Calculated properties

At the r2SCAN meta-GGA level, rhombohedral Mn2Be3Si (#166) shows an incompressibility of 105 GPa.

According to r2SCAN meta-GGA, lime (CaO) has an incompressibility of 117 GPa. Experiment gives it a bulk modulus of 112 GPa (piston displacement).

According to r2SCAN meta-GGA, layered perovskite Li2SrTa2O7 (#139) has an incompressibility of 120 GPa.

At the r2SCAN meta-GGA level, tetragonal PtCdGa (#129) shows an incompressibility of 109 GPa.